First-principles data

r2SCAN shifted to the HSE06 gap gives Ca₂B₈O₁₅H₂ (space group No. 2) a zero-frequency electronic refractive index of 1.59, an electronic contribution to the dielectric constant of 2.52, a real refractive index (589 nm) of 1.60, a zero-frequency electronic birefringence Δn(0) of 0.049, a double refraction for 589 nm light of 0.050 and a reciprocal dispersive power of 86.
r2SCAN predicts that Ga₄Ir₅Ca₂ (space group No. 69) has a number of electrons in occupied 5d states per Ir atom of 8.2, a mean energy of the filled iridium 5d states measured from the Fermi level of -2.40 eV, a number of electrons in occupied 4s states per Ga atom of 1.2, a mean energy of the filled gallium 4s states measured from the Fermi level of -7.02 eV, a number of electrons in occupied 4p states per Ga atom of 2.3 and a mean energy of the filled gallium 4p states measured from the Fermi level of -3.46 eV.
r2SCAN gives Sc4Pt2Ga5 (space group P2/m) a bulk modulus K of 96 GPa.
r2SCAN predicts that ordered ScMg₀.₅Zn₁.₅ (space group No. 164) has a ρλ product along the least favorable axis of 17.4 ×10⁻¹⁶ Ω m².
r2SCAN predicts that Zn₅Ni₆Si (space group No. 71) has a real part ε1 of the complex permittivity for 633 nm light of -7.8 and an optical dielectric constant (imaginary part, 633 nm) of 14.
r2SCAN predicts that Au₂Er₅Sb (space group No. 140) has a real part ε1 of the complex permittivity for 633 nm light of -3.4 and an optical dielectric constant (imaginary part, 633 nm) of 14.
r2SCAN + spin-orbit coupling gives Ca₂GeSiN₄ (space group No. 82) a valence-band spin splitting of 0.00 meV and a conduction band spin-splitting energy of 0.00 meV.
r2SCAN predicts that LuTlS₂ (space group No. 166) has a number of electrons in occupied 6s states per Tl atom of 1.9, a centre of gravity of the occupied Tl 6s states with respect to the top of the valence band of -4.76 eV, a number of electrons in occupied 6p states per Tl atom of 0.9, a number of electrons in occupied 5d states per Lu atom of 1.8, a number of electrons in occupied 4f states per Lu atom of 14 and a centre of gravity of the occupied Lu 4f states with respect to the top of the valence band of -4.59 eV.